{"compound": "Ta₂CrGe₃C₆", "space_group": "P3m1, #156", "system": "constrained to the Ta₂TiGe₃C₆ lattice", "method": "DFT (PBEsol)", "bulk elastic modulus [GPa]": 161}
{"compound": "ordered Ta₁.₅Nb₁.₅W", "space_group": "Imm2, #44", "system": "pressurized to 4 GPa", "method": "r2SCAN meta-GGA", "d_max from Ta to its first coordination shell [Å]": 3.315, "dilatation ΔV/V [%]": -1.777}
{"compound": "TiS2", "space_group": "P42/mnm", "method": "r2SCAN meta-GGA", "density of states within about 0.2 eV of the Fermi energy [states/eV per atom]": 0.077}
{"compound": "Ag₃In₂", "space_group": "P3̄m1, #164", "method": "r2SCAN meta-GGA", "bulk elastic modulus [GPa]": 75}